Calculated properties

According to r²SCAN, tetragonal Sr$_2$MgGa$_4$Ge$_3$ (space group P$\bar{4}$m2, No. 115) has a spectral reflectance R(λ) at 450 nm of 58 %, a spectral reflectance R(λ) at 550 nm of 62 %, a spectral reflectance R(λ) at 633 nm of 59 % and a spectral reflectance R(λ) at 650 nm of 58 %.